Computed values

When orthorhombic Hf₃CN₂ (Immm, no. 71) is calculated with PET-OMat-S (machine-learned potential), the bulk modulus is 248 GPa. We ran PBEsol on BeZnS2 (Pmc21) and found that its bulk modulus is 87 GPa. When orthorhombic Sc₂S₂Se (Immm, no. 71) is calculated with PET-MAD-S 1.6 (machine-learned potential), the bulk modulus is 56 GPa. We ran PET-MAD-S 1.6 (machine-learned potential) on orthorhombic Sn₂Ca₂SrBa (Pmn2₁, no. 31) and found that its bulk modulus is 30 GPa. When cubic PdRuAs (F-43m, no. 216) is calculated with PBEsol, the bulk modulus is 202 GPa. When Mg2Cd2STe3 (Cm) is calculated with HSEsol, the bulk modulus is 45 GPa. We ran HSEsol on tetragonal Zn₂Pt₃W (P4/mmm, no. 123) and found that its bulk modulus is 231 GPa. When MgZnPt2O6 (R3) is calculated with MACE-MPA-0 (machine-learned potential), the bulk modulus is 182 GPa. When Sn3Pb3S2Se4 (C2) is calculated with PBEsol, the bulk modulus is 56 GPa. We ran PET-OMat-S (machine-learned potential) on triclinic Al₉Ni₂Ti (P-1, no. 2) and found that its bulk modulus is 103 GPa. When SrRh2As2 (P3221) is calculated with PET-MAD-S 1.6 (machine-learned potential), the bulk modulus is 99 GPa. When monoclinic TiCu₄TeS₃ (Cm, no. 8) is calculated with PBEsol, the bulk modulus is 82 GPa. When tetragonal NiPtCo₂Cu₂ (P4/mmm, no. 123) is calculated with PBEsol, the bulk modulus is 211 GPa. We ran vdW-DF3-opt2 on tetragonal HgBeS₂ (P-4m2, no. 115) and found that its bulk modulus is 73 GPa. When cubic GaLiC (F-43m, no. 216) is calculated with PET-OMat-S+D3(BJ) (machine-learned potential), the bulk modulus is 119 GPa. When orthorhombic MgSr₂SbAs (Cmc2₁, no. 36) is calculated with PBEsol, the bulk modulus is 39 GPa.